{"compound": "amorphous Ga-Zn mixed oxide with a molar Ga-to-Zn ratio of 2:1", "system": "O atom (neighbours Ga at 1.91 Å (which has 3 O), Zn at 1.94 Å (4 O), Zn at 2.11 Å (4 O), Zn at 2.13 Å (4 O); 2.37 Å from the defect) at an O vacancy (charge 0; the missing O was bonded to 2 Ga and 1 Zn; nearest metals Ga at 1.4 Å, Ga at 1.5 Å, Zn at 2.1 Å, Zn at 3.1 Å and Ga at 3.1 Å)", "method": "r2SCAN", "remark": "not checked against measurements; a learned potential made the glass; with the core hole its sign may differ", "O 1s BE shift (initial state only) vs. mean O BE of the defect-free film [eV]": 0.36, "initial-state O 1s core-level binding energy shift relative to the same atom in the defect-free structure [eV]": 0.29}
{"compound": "a Ga vacancy near the interface of pseudomorphic In0.5Ga0.5As on InP(001)", "system": "5.2 Å into the In0.5Ga0.5As from interface 1, at a site bonded to 4 As", "method": "TASK", "remark": "one site in one model; one charge is only metastable; the defect moves or rebonds away from this site; not converged with the cell's size; the same calculation in HSE06 missed its lab check", "(+3/+1) charge transition level above the VBM of In0.5Ga0.5As [eV]": -0.34, "(+2/+1) charge transition level above the VBM of In0.5Ga0.5As [eV]": -0.63, "(+1/0) charge transition level above the VBM of In0.5Ga0.5As [eV]": 0.83}
{"compound": "O interstitial in amorphous In-Ga-Zn-O (In:Ga:Zn = 5:1:3)", "system": "average over sites", "method": "r2SCAN", "remark": "a learned potential made the glass; not checked against measurements; it may sooner change its charge at most sites; a lower hop is often missed", "lowest single-hop barrier (charge -2, the spare oxide ion moves on) [eV]": 0.93, "lowest single-hop barrier (charge 0, the O-O bond passes to another pair of O) [eV]": 1.03}
{"compound": "a single Co adatom at a close-packed step of Au(100)", "method": "transition-state theory on PBEsol with r2SCAN+rVV10's prefactor", "remark": "the same calculation in r2SCAN+rVV10 missed its lab check on barriers; the prefactor is assumed, and may be tenfold off", "step-down rate per path via exchange with a step-edge atom at 25 °C [s⁻¹]": 9.7e+06, "step-down rate per path via exchange with a step-edge atom at 100 °C [s⁻¹]": 1.3e+08, "step-down rate per path via exchange with a step-edge atom at 250 °C [s⁻¹]": 2.7e+09, "step-down rate per path via exchange with a step-edge atom at 400 °C [s⁻¹]": 1.4e+10}
{"compound": "GeO2 (amorphous)", "system": "reaction Ge-O + NH3 → Ge-NH2 + H-O of one molecule with one Ge-O bond, single bond chosen as typical (1.76 Å), attacked Ge with O neighbours at 1.74/1.75/1.76/1.77 Å, leaving O linked to 2 Ge at 126° to the bond", "method": "rev-vdW-DF2 on r2SCAN+rVV10 geometries", "remark": "the same calculation in r2SCAN+rVV10 missed its lab check on reaction energies; a learned potential made the glass; other bonds change too; the attacked bond doesn't fully break", "Δ_rE relative to the infinitely separated molecule and glass, negative if exoergic [eV]": 0.12}
{"compound": "ZrO2 on Al2O3 (both amorphous)", "system": "O atom (bonded to 3 Zr at 2.02 to 2.65 Å; 5.3 Å from the defect's centre; 5.2 Å into the amorphous ZrO2 from the other interface) at an O vacancy (charge +2; 1.8 Å into the amorphous ZrO2 from the interface) in a stack", "method": "r2SCAN ΔSCF on HSE06 geometries", "remark": "atoms' shifts narrowly missed their lab check; one small model of the interface; includes a wider rearrangement of the stack", "O 1s binding energy shift relative to the average inside the defect-free amorphous ZrO2 [eV]": 0.20}
{"compound": "Al2SbAs", "space_group": "No. 115", "system": "point defect Mn_i, ordered phase of the alloy", "method": "r2SCAN+rVV10", "distance between Mn and its nearest neighbor Al in the +2 charge state [Å]": 2.78, "distance between Mn and its nearest neighbor Al in the +1 charge state [Å]": 2.64}
{"compound": "a-InGaZnO (In:Ga:Zn = 4:1:1)", "system": "O atom (of a hydroxyl; neighbours In at 2.21 Å (which has 6 O), In at 2.25 Å (6 O), In at 2.30 Å (6 O); H at 1.018 Å; 1.02 Å from the defect) at interstitial H (charge +1; as a hydroxyl; nearest metals In at 2.5 Å, In at 2.6 Å, In at 2.6 Å, In at 2.7 Å and Ga at 2.8 Å)", "method": "r2SCAN ΔSCF", "remark": "a learned potential made the glass; without the cell's charged background, about 0.2 eV higher per unit of positive charge", "E_B(O 1s) − ⟨E_B(O 1s, defect-free film)⟩ [eV]": 1.55}
{"compound": "antiferrodistortive strontium titanate", "system": "point defect Cr_Ti, charge 0, spin 1, about C1 symmetry, nucleus: O with 1 Ti at 1.89 Å, 1 Cr at 2.01 Å and 2 Sr at 2.65 to 2.67 Å, 2.01 Å from the atom with the most spin", "method": "HSE06", "remark": "some of the distortion may be the host's own", "¹⁷O principal hyperfine coupling constant (smallest in magnitude) [MHz]": -1.21, "principal component of A(¹⁷O) with the second-largest magnitude [MHz]": 3.00, "largest-magnitude principal value of the ¹⁷O hyperfine tensor [MHz]": 3.69, "core contribution to the ¹⁷O Fermi contact term [MHz]": -0.54}
{"compound": "indium gallium zinc oxide", "space_group": "No. 160", "system": "point defect Sr_In", "method": "r2SCAN", "number of unpaired electrons (q = +1)": 0.0}
{"compound": "α-cristobalite SiO2(101) with 4.9 single silanols per nm²", "system": "band of the O-H stretch of OH bonded to Hf (the highest in wavenumber of 3 such; one mode per cell) at the reacting site before the step Hf-O-H* + InMe3 → Hf-O-InMe2* + CH4 (earlier: HfCl4 binds at O-H and loses Cl as HCl, then H2O replaces the grafted group's Cl with OH, releasing HCl (three times)), 1.6 nm² cell", "method": "r2SCAN+rVV10", "remark": "not checked against measurements", "infrared intensity per cell for polarization perpendicular to the surface [km/mol]": 100}
{"compound": "monoclinic HfO2", "space_group": "P21/c", "system": "Lu on Hf's site next to Ta on Hf's site, charge -1, spin 1/2, about C1 symmetry, nucleus: O with 3 Hf at 2.11 to 2.27 Å and 1 Ta at 2.20 Å, 2.2 Å from the atom with the most spin", "method": "HSE06", "remark": "the sign means little, as η is near 1", "oxygen-17 quadrupole coupling constant (QCC) [MHz]": 1.11, "EFG asymmetry parameter η": 0.99}
{"compound": "bare (0001) surface of β-Si3N4 in a reconstructed form", "system": "one impact of a neutral 25 eV He atom, perpendicular impact on a slab at 0 K, lateral offsets of 1.78 Å from N lying 0.8 Å below the uppermost host atom and 0.46 Å from Si lying 1.9 Å below it, depth negative above that atom", "method": "r2SCAN molecular dynamics", "remark": "the pseudopotentials make the closest collision's repulsion too low; one trajectory, not a mean", "slab kinetic energy at 11.3 fs [eV]": 3.94, "slab kinetic energy at 13.9 fs [eV]": 4.11, "slab kinetic energy at 21 fs [eV]": 3.16, "slab kinetic energy at 28.6 fs [eV]": 3.69, "slab kinetic energy at 35.6 fs [eV]": 2.99, "slab kinetic energy at 42.5 fs [eV]": 3.35}
{"compound": "perovskite-phase NaTaO3", "system": "(001)-oriented film under +2% biaxial strain, space group P1", "method": "r2SCAN+rVV10", "remark": "not checked against measurements", "calculated E_gap [eV]": 3.04}
{"compound": "amorphous In-Ga mixed oxide with a molar In-to-Ga ratio of 1:5", "system": "O atom (bonded to 1 In and 2 Ga; 3.17 Å from the defect) at interstitial H (charge +1; as a hydroxyl; nearest metals Ga at 2.3 Å, Ga at 2.5 Å, In at 2.8 Å, Ga at 2.8 Å and In at 3.3 Å)", "method": "r2SCAN", "remark": "such values missed their lab check; a learned potential made the glass; includes a lasting rearrangement of the glass", "¹⁷O C_Q [MHz]": 6.17, "EFG asymmetry parameter η": 0.73}
{"compound": "alpha-alumina", "system": "(C_Al–Mg_Al) defect complex, charge +3, spin 3/2, about C1 symmetry, nucleus: O with 4 Al at 1.88 to 2.07 Å, 4.59 Å from the atom with the most spin", "method": "r2SCAN on HSE06 geometries", "remark": "the ground state is unsure; in a test radical the isotropic part was over 25% off the all-electron value", "isotropic ¹⁷O hyperfine constant A_iso [MHz]": -14.5, "anisotropic ¹⁷O hyperfine coupling constant b (A∥ = a + 2b) [MHz]": -14.2}
{"compound": "TiSi2", "space_group": "Fddd", "system": "Y migration by the vacancy mechanism, on Ti's site, paired with a vacancy of Ti, axes a < b < c, rich limits set by the pure elements or spontaneous vacancies, ignoring other compounds", "method": "r2SCAN", "remark": "this method missed its lab check; an upper bound; diffusion in real samples may be far faster", "Ti-rich activation energy for diffusion via equilibrium vacancies [eV]": 7.51, "Si-rich activation energy for diffusion via equilibrium vacancies [eV]": 5.92}
{"compound": "aqueous oxidation of the Si-Ge bond of Si(OH)-Ge at a corner of a ten-atom cage cut from silicon and capped with H, as on a (111) face, with Si elsewhere (a cluster model of SiGe) by H2O2", "system": "stepwise oxidative pathway, 1 M etchant, 3 added explicit waters", "method": "r2SCAN-D4/SMD//B3LYP-D4", "remark": "this method missed its lab check; the change with temperature is unreliable; ωB97M-V's barriers for Ge and SiGe are far above those from measured etch rates", "per-bond log10 TST rate (rate in s⁻¹) for 1 M etchant at T = 80 °C": 2.1}
{"compound": "ZrO2(001) (monoclinic, clean surface)", "system": "etch step *ZrBr2 + HBr(g) → *ZrBr2-Br + H (on 1 O), where Br is shared with Zr (HBr splitting its H-Br bond; once the site has reacted with 2 HBr), periodic slab with a lateral area of 1.07 nm²", "method": "RPBE//r2SCAN+rVV10", "remark": "not checked against measurements; a barrierless path may exist; the molecule first splits at other atoms; the product isn't quite the equation's; the saddle may be that of another motion; the surface is metastable, as it has a lower form", "ΔE‡_rev (from an intermediate) [eV]": 0.35}
{"compound": "amorphous In-Ga mixed oxide with a molar In-to-Ga ratio of 1:1", "system": "O atom (bonded to 2 In and 1 Ga; 3.92 Å from the defect) at interstitial H (charge +1; as a hydroxyl; nearest metals Ga at 2.3 Å, Ga at 2.4 Å, Ga at 2.7 Å, Ga at 2.8 Å and In at 2.9 Å)", "method": "r2SCAN", "remark": "such values missed their lab check; a learned potential made the glass", "¹⁷O C_Q [MHz]": 4.43, "EFG asymmetry parameter η": 0.79}
{"compound": "second transition state in the aqueous cleavage of the Si-O bond of Si(CH3)2(OH)-OSi(OH)3 (a cluster model of a low-k organosilicate) by OH⁻ with N(CH3)4⁺", "system": "3 further explicit waters, etchant at 1 mol/L, its parts already together, associative path; at this point: Si-O breaks", "method": "ωB97M-V/SMD//B3LYP-D4", "Si-O WBO (bond to leaving group)": 0.18, "IAO partial charge of the central Si [e]": 1.68, "IAO charge q(O) of the leaving atom [e]": -1.06}
{"compound": "gaseous NHCl", "system": "name: chlorohydridonitrogen", "method": "binary-encounter-Bethe (BEB) theory on G0W0 levels//ωB97X-D3(BJ)", "remark": "not checked against measurements", "electron-impact total ionization cross section (TICS) at 12 eV [Å²]": 0.107, "electron-impact total ionization cross section (TICS) at 15 eV [Å²]": 0.617, "electron-impact total ionization cross section (TICS) at 20 eV [Å²]": 1.84, "electron-impact total ionization cross section (TICS) at 30 eV [Å²]": 3.61, "electron-impact total ionization cross section (TICS) at 50 eV [Å²]": 5.17, "electron-impact total ionization cross section (TICS) at 70 eV [Å²]": 5.53}
{"compound": "MFM capacitor at V = 0 (film: Pca21 HfO2 (001), both electrodes: Mo (110))", "system": "8 cation planes thick, bcc Mo strained to fit the film, abrupt single-domain model, polarization counted from cubic fluorite, with 1/2 O added for each outermost cation at its top interface, at the top electrode", "method": "r2SCAN+rVV10", "remark": "this method missed its lab check; includes any change in the interface's bonding", "electron barrier with polarization pointing away from the electrode minus that with it pointing toward the electrode [eV]": 0.11, "effective electrode screening length (λ_eff) [Å]": 0.008}
{"compound": "amorphous In-Zn oxide (In:Zn = 1:1)", "system": "O atom (bonded to 1 In and 3 Zn; 3.53 Å from the defect) at an O vacancy (charge +2; the missing O was bonded to 2 In and 2 Zn; nearest metals In at 2.2 Å, Zn at 2.3 Å, Zn at 2.5 Å, In at 2.7 Å and Zn at 2.9 Å)", "method": "r2SCAN", "remark": "such values missed their lab check; a learned potential made the glass; includes a lasting rearrangement of the glass", "¹⁷O C_Q [MHz]": -2.63, "EFG asymmetry parameter η": 0.71}